Simulation summary

Formula  Symmetry  System  Functional  Remark  Result
orthorhombic cobalt(II) niobate(100)  Pbcn, orthorhombic  half a layer of Co termination above O, from the bulk band edges  r2SCAN+U  -  IP 5.4 eV
triclinic Mo₂RuSe₄  P1̄, triclinic  point defect S_Se, site 2i at 0.37 0.63 0.27, in the growth that favours it most  r2SCAN with HSE06 band edges  -  defect formation energy at the valence band maximum (q = 0) 0.04 eV
Ni2Si0.875Ge0.125O4  Fd-3m  random alloy  r2SCAN+U  -  volume 9 Å3/atom
Y3CuGeSe7  P63  Cu on Y's site  r2SCAN with HSE06 band edges  further charges may be stable  (1−/2−) double acceptor level above the valence band 1.10 eV; (1−/2−) double acceptor level below the conduction band 0.96 eV
K2Cu(CO3)2  Fdd2  (100) surface, ending in O over KCO, O and Cu, from the bulk band edges  DFT-r2SCAN  -  E_vac − E_CBM 3.8 eV
orthorhombic digallium pentatelluride  Cmc2₁, orthorhombic  point defect Br_Te, site 4a at 0 0.14 0.57  r2SCAN+rVV10 with HSE06 band edges  -  (1+/1−) transition level above the valence band 0.93 eV; (1+/1−) transition level below the conduction band 0.31 eV
monoclinic VCdI₄  C2/m, monoclinic  -  r2SCAN+U+rVV10  -  E_exf 12.8 meV Å⁻²; per-atom exfoliation energy 65 meV atom⁻¹; ionization potential (IP) of the isolated layer 5.99 eV
rhombohedral ordered LiTa₀.₁₂₅Nb₀.₈₇₅O₃(101̄0)  R3, rhombohedral  4 O termination above Li₄TaNb₃O₄ and, on the other side, 4 O termination above Li₄Nb₄O₄  DFT-r2SCAN  -  mean surface energy γ 1.19 J/m2; occupied surface-state energy relative to the VBM 0.20 eV; bulk CBM minus lowest unoccupied surface-state energy 0.56 eV; average isotropic surface stress (positive = tensile) -0.1 N/m
InGaZnO4  P2/m  Al on Zn's site next to N on O's site, an ordered alloy  DFT-HSE06  -  binding energy of the complex (energy cost of separating the pair) for EF at midgap 0.14 eV; binding energy of the complex (energy cost of separating the pair) for EF at the CBM 0.77 eV; binding energy of the complex (energy cost of separating the pair) for neutral defects 1.63 eV
tetragonal Al₈Fe₄Zr(100)  I4/mmm, tetragonal  Al termination above Al and 4 Fe  DFT-r2SCAN  -  workfunction 4.4 eV
hexagonal IrTa₃Zr₂(101̄1)  P6₃/mmc, hexagonal  half a layer of Ir termination above Ta  DFT-r2SCAN  -  specific surface energy 2.6 J/m2
ErPtBi  F-43m  (100) surface, ending in half a plane of Pt over ErBi  DFT-r2SCAN  -  workfunction 3.8 eV